r²SCAN gives the (110) surface of NiP (Cmc21) (ending in Ni over P) an outer atoms move out from slab middle (Ni) of -0.68 Å.
r²SCAN gives the (10-10) face of Mg3Ir (P6_3cm, No. 185) (Mg-terminated, with MgIr, Mg and Mg3Ir beneath) an outer atoms move out from slab middle (Mg) of -0.11 Å.
r²SCAN predicts that the (101) surface of stannite Cu2ZnGeSe4 (I-42m) (ending in half a plane of Zn over Se) has an outer atoms move out from slab middle (Zn) of -1.48 Å.
r²SCAN gives the (10-11) face of 2H-copper scandium oxide (terminated by half a layer of Sc, with O beneath) an outer atoms move out from slab middle (Sc) of -0.30 Å.
r²SCAN gives the (101) face of marcasite-type ruthenium diarsenide (As-terminated, with Ru beneath) an outer atoms move out from slab middle (As) of -0.10 Å.
r²SCAN predicts that the (100) surface of Gd2GeO5 (Pnma) (ending in Ge over O, half a plane of O, half a plane of O and Gd) has an outer atoms move out from slab middle (Ge) of -0.07 Å.
r²SCAN predicts that the (110) face of Ta4C3N (Pm-3m, No. 221) (terminated by half a layer of Ta2C2, with Ta2CN beneath) has an outer atoms move out from slab middle (Ta) of -0.30 Å and an outer atoms move out from slab middle (C) of -0.02 Å.
r²SCAN gives the (110) surface of CuAu3 (Pm-3m) (ending in half a plane of Au over CuAu) an outer atoms move out from slab middle (Au) of -0.15 Å.
r²SCAN predicts that the (21-30) face of wurtzite beryllium telluride (P6_3mc, No. 186) (BeTe-terminated, with BeTe beneath) has an outer atoms move out from slab middle (Be) of -0.54 Å and an outer atoms move out from slab middle (Te) of 0.12 Å.
r²SCAN predicts that the (10-12) surface of BaReH9 (P63/mmc) (ending in H over 2 H and 2 H) has an outer atoms move out from slab middle (H) of -0.14 Å.
r²SCAN predicts that the (112) face of D022 vanadium trialuminide (VAl3-terminated, with VAl3 beneath) has an outer atoms move out from slab middle (V) of -0.11 Å.
r²SCAN gives the (-113) face of Ca4GeN4 (P-1, No. 2) (CaN-terminated, with Ca3GeN3 beneath) an outer atoms move out from slab middle (Ca) of -0.27 Å and an outer atoms move out from slab middle (N) of -0.34 Å.
r2SCAN+U gives the (11-1) surface of Ni3Mo2O8(TeO3) (C2/m) (ending in O over NiO, O and NiO2) an outer atoms move out from slab middle (O) of 0.04 Å.
r²SCAN gives the (10-10) face of Ce2N2Se (P-3m1, No. 164) (terminated by half a layer of Se, with CeN beneath) an outer atoms move out from slab middle (Se) of 0.06 Å.
r²SCAN predicts that the (100) face of CaMgNi4 (F-43m, No. 216) (terminated by half a layer of Ca, with 2 Ni beneath) has an outer atoms move out from slab middle (Ca) of 0.15 Å.
r²SCAN predicts that the (101) face of L10 MgIn (MgIn-terminated, with MgIn beneath) has an outer atoms move out from slab middle (Mg) of 0.01 Å and an outer atoms move out from slab middle (In) of 0.04 Å.
r²SCAN predicts that the (100) surface of YScS3 (Pnma) (ending in 2 S over Y) has an outer atoms move out from slab middle (S) of -0.20 Å.
r²SCAN gives the (101) surface of NaReO4 (I41/a) (ending in Na over O) an outer atoms move out from slab middle (Na) of -0.37 Å.
r²SCAN gives the (100) face of padmaite (BiPdSe) (BiSe-terminated, with Pd beneath) an outer atoms move out from slab middle (Se) of -0.04 Å and an outer atoms move out from slab middle (Bi) of -0.04 Å.
r²SCAN gives the (10-10) face of YAuGe (P6_3mc, No. 186) (AuGe-terminated, with 2 Y beneath) an outer atoms move out from slab middle (Au) of -0.15 Å and an outer atoms move out from slab middle (Ge) of 0.01 Å.
r²SCAN predicts that the (100) face of Cu2SiSe2S (Cmc2_1, No. 36) (Se-terminated, with Cu beneath) has an outer atoms move out from slab middle (Se) of 0.07 Å.
r²SCAN predicts that the (100) face of MoP2 (molybdenum diphosphide) (Cmc2_1, No. 36) (MoP2-terminated, with MoP2 beneath) has an outer atoms move out from slab middle (Mo) of -0.17 Å.
r2SCAN+U gives the (01-12) surface of Ba3Mn2PtO9 (R-3m) (ending in half a plane of O over Ba) an outer atoms move out from slab middle (O) of -0.28 Å.
r2SCAN+rVV10 gives the (111) face of CsCl-type ThBi (terminated by half a layer of Bi, with Th beneath) an outer atoms move out from slab middle (Bi) of 0.05 Å.
r²SCAN gives the (001) face of CaB2O4 (calcium metaborate) (Pbcn, No. 60) (O-terminated, with B beneath) an outer atoms move out from slab middle (O) of -0.24 Å.
r²SCAN predicts that the (110) face of B1 yttrium monoselenide (YSe-terminated, with YSe beneath) has an outer atoms move out from slab middle (Y) of -0.23 Å and an outer atoms move out from slab middle (Se) of 0.12 Å.
r²SCAN predicts that the (100) surface of Cu2GaAl3 (P-4m2) (ending in half a plane of CuGaAl over CuAl2) has an outer atoms move out from slab middle (Cu) of -0.07 Å, an outer atoms move out from slab middle (Ga) of -0.20 Å and an outer atoms move out from slab middle (Al) of -0.15 Å.
r²SCAN gives the (100) face of Pd (palladium) (Pd-terminated, with Pd beneath) an outer atoms move out from slab middle (Pd) of -0.04 Å.
r2SCAN+rVV10 predicts that the (110) face of elpasolite dicesium sodium yttrium hexachloride (terminated by half a layer of Cl, with Cs2NaYCl2 beneath) has an outer atoms move out from slab middle (Cl) of -0.12 Å.
r2SCAN+U gives the (10-11) face of MnPtF6 (R-3, No. 148) (terminated by half a layer of Mn, with F beneath) an outer atoms move out from slab middle (Mn) of -1.35 Å.
r²SCAN predicts that the (010) surface of alpha-AgF2 (Pbca) (ending in F over Ag) has an outer atoms move out from slab middle (F) of -0.06 Å.
r²SCAN predicts that the (001) face of Hf2Nb2C3 (C2/m, No. 12) (Nb-terminated, with C beneath) has an outer atoms move out from slab middle (Nb) of -0.14 Å.